Computed values

| compound | space group | case | functional | remark | result |
|---|---|---|---|---|---|
| molybdenum | Im-3m | substitutional Ir (Mo site) at the mixed-character 1/2⟨111⟩ dislocation with 71° between line and Burgers vector, Burgers vector 1/2⟨111⟩, line along ⟨111⟩, glide plane (110), one defect per 8.1 Å of line | DFT-PBEsol | - | shortest interatomic distance to Ir in the bulk crystal 2.74 Å; Lowdin charge of Ir, bulk 0.24 e |
| extra iridium atom in phosphosilicate glass with a 1:8 P-to-Si ratio | - | charge 0, mean over cells' lowest sites | DFT (r2SCAN) | this method missed its lab check; the glass is a bond-switching model | first-neighbour distance of the Ir atom 1.95 Å |